First-principles data

We ran r2SCAN on r2SCAN+rVV10 geometries on the adsorbed product of the step N-H* + SiH(NMe2)3 → N-SiH(NMe2)2* + HNMe2 on AlN(10-10) with 1 ML of NH<sub>2</sub> on Al and 1 ML of H on N (1 ML = one per top-layer atom of that element) (at a coverage of 1.08/nm²) (remark: the product may have lower forms) and found that its change in vacuum level on adsorption (after minus before) is 0.06 eV. We ran HSE06 ΔSCF on r2SCAN+rVV10 geometries on a C atom (in C5HF6O2; bonded to H and 2 C) of reacted hexafluoroacetylacetone (enol) (split into C5HF6O2 (on Y) and H (on O)) on fluorinated bixbyite Y<sub>2</sub>O<sub>3</sub>(111) with a bridging fluorine density of 3.1 × 10¹⁴ cm⁻² (at a coverage of 0.52/nm²) (remark: not checked against measurements; other products may be lower; less sure, as electrons probably drifted into a level that the hole pulls down) and found that its C 1s XPS chemical shift with respect to gaseous hfacH (C bonded to H and 2 C) is -1.84 eV. We ran DD-PBE0 on HSE06 geometries on the (Zr<sub>Hf</sub> + Ti<sub>Hf</sub>) complex in baddeleyite-type hafnium oxide (charge +1, spin 1/2, about C1 symmetry, nucleus: Ti with 7 O at 1.88 to 2.24 Å, part of the defect, 2.06 Å from the atom with the most spin) (remark: transition-metal guests' couplings missed their lab check; the orbital term is left out, and may be large) and found that its axial component of the ⁴⁷Ti hyperfine tensor, (A∥ − a<sub>iso</sub>)/2 is -0.28 MHz. When tantalum grain-boundary diffusion along the CSL Σ5 (210)[001] symmetric tilt boundary in face-centred cubic copper is calculated with RPBE (remark: the same calculation in r2SCAN missed its lab check), the activation energy for migration of the Ta interstitial or interstitialcy along [001] is 1.47 eV and the activation energy for migration of the Ta interstitial or interstitialcy along [1-20] is 1.47 eV. When the gas-phase ligand exchange Sc(Me-amd)Cp2 + SiH3N(CH3)2 → Sc(N(CH3)2)Cp2 + SiH3N(C(CH3)(NCH3))(CH3) (Me-amd: N,N'-dimethylacetamidinate) is calculated with PBE0-D3(BJ)//ωB97X-D3(BJ) (remark: not checked against measurements), the enthalpy of reaction at 298 K is 110.2 kJ mol⁻¹. We ran HSE06 on r2SCAN+rVV10 geometries on ZrO<sub>2</sub> (polar orthorhombic Pca2₁) doped with Nd on 6.25% of the cation sublattice and charge-balanced by vacancies on 1.56% of O sites ((111) epitaxial film, +2% biaxial strain, alloy modeled by one Zr<sub>30</sub>Nd<sub>2</sub>O<sub>63</sub> SQS, polarization reversal of 32 formula units along the lowest path found without constraints) (remark: not checked against measurements; the saddle is unconfirmed; its saddle is one of uniform reversal) and found that its ferroelectric switching barrier is 22.7 meV per formula unit. When the reaction Rh(CH2CHCH2)(CO)2* → Rh(CH2CHCH2)(CO)* + CO* on Si-terminated MnP-type RhSi(011) (axes b < a < c) precovered with 7.6 CH3 per nm² (1.58 nm² cell) is calculated with harmonic transition-state theory on rev-vdW-DF2 (remark: this method missed its lab check on clean surfaces' barriers; the layer rearranges into a higher form than its reference, and a lower one may exist; the barrier may be far too high, as the path may not begin at the reactant's lowest pose; the search may have missed a lower arrangement of the layer; may be too fast, as any rise to the separated fragments isn't counted), the log10 of the forward rate coefficient in s⁻¹ at 200 °C is 4.8, the log10 of the forward rate coefficient in s⁻¹ at 300 °C is 6.3 and the log10 of the forward rate coefficient in s⁻¹ at 400 °C is 7.3. We ran ωB97X-D3(BJ) on the homogeneous gas reaction MoF<sub>5</sub> + SiF<sub>2</sub> → Mo(SiF<sub>3</sub>)F<sub>4</sub> (bond insertion) and found that its reaction entropy ΔS<sub>r</sub> (298 K, 1 bar) is -168.1 J/(mol K) and its ΔZPE of reaction is 8.8 kJ mol⁻¹. When the reaction AlH(CH<sub>3</sub>)<sub>2</sub>* → Al(CH<sub>3</sub>)<sub>2</sub>* + H* on Al-terminated Al<sub>3</sub>Ta(110) precovered with 8.6 CH<sub>3</sub>O per nm² (surface cell area 1.4 nm²) is calculated with r2SCAN+rVV10//rev-vdW-DF2 (remark: the same calculation in rev-vdW-DF2 missed its lab check on clean surfaces' barriers; the layer has a lower arrangement that the search missed; the surface itself rearranges; the layer rearranges into a higher form than its reference, and a lower one may exist; the barrier may be too low, as DFT didn't follow the whole path; it binds differently on the clean surface), the transition-state destabilisation relative to the clean surface, both energies referenced to the gas (positive = less stable) is 1.49 eV. We ran ωB97X-D3(BJ) on the reactant complex of the gas-phase abstraction Ti(CH3CH(CH3)O)4 + OH → Ti(CH3CH(CH3)O)3(CH3C(CH3)O) + H2O (spin-1/2 state) and found that its carbon–hydrogen distance for the bond that the reaction cleaves is 1.11 Å, its Mayer bond order of the C–H bond broken in the reaction is 0.92, its O–H separation for the bond created by the reaction is 2.77 Å and its oxygen-hydrogen bond order from Mayer analysis for the bond that the reaction forms is 0.00. We ran r2SCAN meta-GGA on InAs (space group F-43m) doped with Ca to 1.1×10²¹ cm⁻³ (6.25% substitution of In) (periodically arranged neutral impurities, cell dimensions from r2SCAN+rVV10 for the undoped crystal, no spin-orbit interaction) (remark: the same calculation in HSE06 missed its lab check) and found that its calculated change in E<sub>g</sub> on adding as many holes to the undoped host in jellium is 0.021 eV, its optical bandgap increase of the undoped host with as many holes in a homogeneous neutralizing background is 0.573 eV, its hole optical effective mass (undoped host, same hole concentration, jellium background) is 0.504 m0 and its bare plasma energy of the undoped host with the same number of holes in jellium is 1.74 eV. We ran HSE06 (partly with r2SCAN force constants) + T-matrix on the point defect Sb<sub>Ga</sub> in gallium arsenide (GaAs) (q = +1, spin S = 1/2) (remark: not checked against measurements; the defect's scattering is probably a little low; a charged defect's resonance can depend on the cell's size; leaves out scattering by the defect's spin or reorientation; from a small supercell, whose images affect the defect strongly) and found that its ν<sub>res</sub>, lowest resonant scattering frequency of phonons, sharp or broad, from phase shifts is 1.5 THz. We ran optB88-vdW//rev-vdW-DF2 on the reaction Al(N(CH3)2)* → Al* + N(CH3)2* on Al/Cu-terminated η2-CuAl(001) (axes b < c < a) (remark: this method puts whole depositions too far uphill) and found that its ΔE of reaction with adsorbates at infinite separation is 0.19 eV. When an O atom (bonded to 2 In and 1 Ga at 1.91 to 2.11 Å) in a-In–Ga–Zn–O with cation ratio In:Ga:Zn = 3:2:1 (sample 3, generated by quenching, no defect introduced) is calculated with HSE06 on r2SCAN geometries (remark: such values missed their lab check; a learned potential made the glass), the ¹⁷O quadrupolar coupling constant C_Q is 3.68 MHz. We ran HSE06 hybrid DFT on the (V<sub>In</sub> + Ga<sub>In</sub>) complex in cubic indium oxide (In sites with 6 O ligands, mean bond length 2.19 Å, and 6 O ligands, mean bond length 2.19 Å, net spin moment 1 μB when the charge is -2 and 0 μB when it is -3, metastable geometry at charge -3) (remark: one charge is never the lowest (negative U); the carrier changes its orbital on the way; such barriers missed their lab check, and real ones can be far lower) and found that its ΔE<sub>b</sub> for electron capture, q = -2 (classical, from potential energy curves along the configuration coordinate) is 0.13 eV and its E<sub>b</sub> (Marcus), electron capture, q = -2 is 0.11 eV. We ran r2SCAN+rVV10 on an unsupported 5-cation-layer (111) slab cleaved from ferroelectric o-Hf<sub>0.5</sub>Zr<sub>0.5</sub>O<sub>2</sub> (Pca21) (spontaneous polarization along c, Hf/Zr/Hf/Zr plane sequence, top and bottom surfaces each with 4 HF added per 45 Å²) (remark: not checked against measurements; some molecules are loosely bound and turn easily; sensitive to the arrangement of H; the k-mesh can miss a band edge) and found that its electron affinity E<sub>vac</sub> − E<sub>C</sub> (bulk E<sub>C</sub>, surface with positive bound polarization charge) is 1.85 eV. We ran DFT-LDA on polar orthorhombic (Pca21) Hf0.5Zr0.5O2 with Ga on 3.12% of the cation sites and P on 3.12% of the cation sites (stress-free, one quasi-random Hf15Zr15GaPO64 cell, single domain, axis 1 the long one and 3 along the polarization as counted from fluorite) (remark: not checked against measurements) and found that its piezoelectric constant e<sub>33</sub> is -1.56 C m⁻², its piezoelectric constant e<sub>31</sub> is -1.56 C m⁻², its piezoelectric constant e<sub>32</sub> is -1.68 C m⁻², its piezoelectric constant e<sub>15</sub> is -0.15 C m⁻² and its piezoelectric constant e<sub>24</sub> is 0.79 C m⁻². We ran r2SCAN meta-GGA on a Ga atom (bonded to 5 O at 1.86 to 2.11 Å) in amorphous gallium zinc oxide with an atomic Ga:Zn ratio of 5:1 (sample 5, generated by quenching, no defect introduced) (remark: such values missed their lab check; a learned potential made the glass) and found that its ⁷¹Ga quadrupolar coupling constant C_Q is -16.8 MHz and its asymmetry parameter of the nuclear quadrupole interaction is 0.71. When SiF<sub>2</sub>I on the Si/Ti-terminated (0001) surface of Ti<sub>5</sub>Si<sub>3</sub> is calculated with optB88-vdW//rev-vdW-DF2 (remark: the same calculation in rev-vdW-DF2 missed its lab check; the program warned about an electronic state; some starts fell apart, so it may be short-lived), the ΔE<sub>form</sub> (ref. HF(g), SiH<sub>4</sub>(g), HI(g), H<sub>2</sub>(g)) is -5.47 eV. We ran r2SCAN meta-GGA on the (P<sub>Si</sub> + B<sub>Ge</sub>) complex in zincblende GeSi (an ordered alloy, charge 0, C3v symmetry, local vibrational mode: the 4th highest of 5, 2-fold degenerate, in a phonon gap) and found that its fraction of the mode's kinetic energy localized on the defect's P atom is 0.14, its largest single-atom fractional contribution to the mode kinetic energy among the 3 Si neighbors 2.12 Å away from the B of the defect is 0.13, its squared amplitude of the normalized mass-weighted eigenvector on a Si atom 2.12 Å from the defect B, 2nd largest of 3 such values is 0.13, its 3rd highest kinetic energy distribution (KED) fraction among the 3 silicon atoms 2.12 Å from the defect's boron is 0.13 and its fraction of the mode's kinetic energy localized on the defect's B atom is 0.12. When Cu on Hf's site at the coherent twin boundary through the cations on (111) in HfN [Fm-3m] is calculated with RPBE on r2SCAN geometries (remark: not checked against measurements; the reference site may not be converged; a lower structure may be missing), the E<sub>seg</sub> at the site nearest the fault plane, negative for binding is 0.717 eV and the ΔE<sub>seg</sub> (most favorable site near the fault, negative = segregation favored) is 0.089 eV. We ran r2SCAN on r2SCAN+rVV10 geometries on a Ge atom (bonded to 4 Cl) of intact adsorbed GeCl4 on Ru(0001), with a quarter layer of O in hcp hollows (2×2) (coverage 0.99 per nm²) (remark: at best metastable, as a reacted form is lower) and found that its net Bader charge of the germanium atom in the ground state is 1.86 e, its Q<sub>Bader</sub> of Ge (final state, incl. core-hole charge) is 1.67 e and its core-hole-induced increase in the adsorbate's Bader electron count (overestimates CT) is 1.06. We ran HSE06 on r2SCAN geometries on BP (F-43m) with C on 3.12% of the B sites (1.3×10²¹ cm⁻³) (periodic array of neutral dopants, at the undoped r2SCAN lattice, no spin-orbit coupling) (remark: not checked against measurements; the mass is rough, as the band is strongly mixed) and found that its band velocity renormalization v/v<sub>undoped</sub> at the Fermi surface (corrected for Brillouin-zone folding) is 0.98. When the (C<sub>N</sub> + C<sub>N</sub>) complex in sinoite (disilicon dinitride oxide) (charge -1, spin 1/2, about C1 symmetry, nucleus: Si with 1 O at 1.63 Å, 2 N at 1.73 to 1.74 Å and 1 C at 1.78 Å, 1.78 Å from the atom with the most spin) is calculated with DD-PBE0 on HSE06 geometries, the Voronoi atomic spin population ρ is 0.020 electrons. When the band of the Si-C stretch of CH3 bonded to Si (mixed with the symmetric Si-N stretch of NH bonded to two Si; one mode per cell) at the reacting site after the step N-H* + SiMe3Cl → N-SiMe3* + HCl on β-Si<sub>3</sub>N<sub>4</sub>(0001) with NH<sub>2</sub> and NH coverages of 6.0 and 6.0 nm⁻² (cell area 1.5 nm²) is calculated with DFT (PBEsol) (remark: such values missed their lab check in r2SCAN+rVV10; the product may have lower forms; less sure, as it couples to atoms that were held), the ν̃_harm is 686 cm-1. When an O atom (bonded to 3 Ga; 3.25 Å from the defect) at interstitial H (charge -1; as a hydroxyl; nearest metals Ga at 2.4 Å, Ga at 2.5 Å, Ga at 2.6 Å, Ga at 3.0 Å and In at 3.1 Å) in a-In–Ga–Zn–O with cation ratio In:Ga:Zn = 1:4:1 is calculated with HSE06 on r2SCAN geometries (remark: such values missed their lab check; a learned potential made the glass; metals trap two of the electrons, and in HSE06 such forms are almost never as stable as charge +1), the ¹⁷O quadrupolar coupling constant C_Q is 6.76 MHz. We ran r2SCAN ΔSCF on HSE06 geometries on a Ga atom (bonded to 3 N at 1.95 to 2.02 Å; 1.8 Å from the defect's centre; 4.0 Å into the Al0.25Ga0.75N from the interface at the N face (000-1) of Al0.25Ga0.75N) at an N vacancy (charge -1; 3.3 Å into the Al0.25Ga0.75N from the interface at the N face (000-1) of Al0.25Ga0.75N) in a stack of Si<sub>3</sub>N<sub>4</sub>/Al<sub>0.25</sub>Ga<sub>0.75</sub>N (polar faces) (remark: atoms' shifts narrowly missed their lab check; one small model of the interface) and found that its Ga 2p binding energy minus its average over interior sites of the Al<sub>0.25</sub>Ga<sub>0.75</sub>N without the defect is -0.40 eV. When the etch step (*Si)3SiH + NF2(g) → (*Si)3Si• + NHF2(g) (NF2• taking H) on Si(111) with a single hydrogen atom chemisorbed on each first-layer silicon atom (1.15 nm² surface cell) is calculated with HSE06-D3(BJ)//r2SCAN+rVV10 with a ωB97M-V cluster correction (remark: r2SCAN+rVV10 missed its lab check on barriers; semilocal DFT tends to lower or remove radicals' barriers), the E(TS) − E(adsorbed reactants) is 0.69 eV, the transition-state energy relative to the separated reactants is 0.59 eV, the reverse barrier height measured from the adsorbed product state is 0.61 eV and the overall activation energy (maximum energy rise from any state to any later state, desorption included) is 0.69 eV. We ran r2SCAN+rVV10 on the removal of one surface atom as PBr3(g) on InP(110) + 12.2 Br/nm² (adsorbed on the bare surface) (1.47 nm² surface cell) (remark: not checked against measurements; a rebuilt layer, which a real surface needn't reach; an upper bound) and found that its ΔE<sub>rem</sub> (minimum over sites found, any ligands supplied by the surface) is 3.11 eV. We ran HSE06 on r2SCAN geometries on ZnTe (space group F-43m) doped with Al to 1.1×10²¹ cm⁻³ (6.25% substitution of Zn) (periodically arranged neutral impurities, cell dimensions from r2SCAN+rVV10 for the undoped crystal, no spin-orbit interaction) (remark: not checked against measurements) and found that its ratio of free-electron concentration to dopant concentration is 1 and its calculated band gap of the pristine host is 2.283 eV. We ran r2SCAN meta-GGA on Cl-doped InAs (F-43m, 5.6×10²⁰ cm⁻³, 3.12% of As sites substituted) (periodic array of neutral dopants, at the undoped r2SCAN+rVV10 lattice, site symmetry mm2, no spin-orbit coupling) (remark: not checked against measurements; the host is distorted throughout the cell; the conduction band edge is ill-defined) and found that its shift of the lowest split CBM level upon doping is -0.719 eV, its spectral weight of the lowest sublevel of the split CBM is 23 %, its E(2nd-lowest split CBM level, doped) − E<sub>CBM</sub>(undoped) is -0.129 eV, its unfolding weight of the second CBM sublevel in order of increasing energy is 10 %, its change in energy on doping of the third-lowest component of the split conduction band edge is 0.311 eV and its spectral weight of the third-lowest level into which the conduction band edge splits is 57 %. When a parallel bilayer of H-WTe2 on GaS in AbbA BcB stacking (sites lettered from the bottom, anions in capitals, strained to a common lattice) is calculated with rev-vdW-DF2 (remark: not checked against measurements), the electrostatic potential jump from the vacuum below to the vacuum above is -17.4 mV, the interlayer shear frequency ω<sub>S</sub> in the rigid-layer model is 12.9 cm-1 and the wavenumber of the rigid-layer breathing mode is 25.8 cm-1.